crystal	system	method	remark	lowest resonant phonon-scattering frequency (sharp or broad, from the scattering phase shifts) [THz]
zinc-blende SiC	Fe substituting for C, charge +2, 2 unpaired electrons, Fe relaxed off the site, like an interstitial beside a vacancy	HSE06 (partly with r2SCAN force constants) + T-matrix	not checked against measurements; the defect's scattering is probably a little low; a charged defect's resonance can depend on the cell's size; leaves out scattering by the defect's spin or reorientation; from a small supercell, whose images affect the defect strongly	4.0